Calculated properties

With r2SCAN molecular dynamics, we obtain for a PKA on the O sublattice of Al<sub>2</sub>O<sub>3</sub> (α-Al2O3 structure type, 4 coordinating Al atoms, supercell of 190 atoms at 0 K, momentum imparted along [-0.57 1 -0.43 -0.25], 48° from the vector to a coordinating atom, O atom 4.5 Å ahead lying 1.1 Å off the recoil line) (remark: this method missed its lab check in oxides; from the kinematics of one head-on collision with a free atom) a minimum hydrogen ion kinetic energy to reach the recoil threshold for any stable defect of 139 eV, a minimum helium ion kinetic energy to reach the recoil threshold for any stable defect of 48.6 eV, a minimum boron ion kinetic energy to reach the recoil threshold for any stable defect of 32.3 eV, a minimum fluorine ion kinetic energy to reach the recoil threshold for any stable defect of 31.3 eV, a minimum argon ion kinetic energy to reach the recoil threshold for any stable defect of 38.1 eV and a minimum arsenic ion kinetic energy to reach the recoil threshold for any stable defect of 53.6 eV. Calculations on Sn on Si's site next to interstitial N in diamond cubic Si in Fd-3m (charge 0, spin 1/2, about Cs symmetry, nucleus: Si with 1 N at 1.76 Å, 3 Si at 2.32 to 2.65 Å and 1 Sn at 2.63 Å, 2.65 Å from the atom with the most spin) with HSE06 (remark: sensitive to the k-mesh; the isotropic part lacks core polarization) yield a ²⁹Si a<sub>iso</sub> of -36.5 MHz and an A<sub>dip</sub>(²⁹Si) (A∥ = A<sub>iso</sub> + 2A_dip) of -2.93 MHz.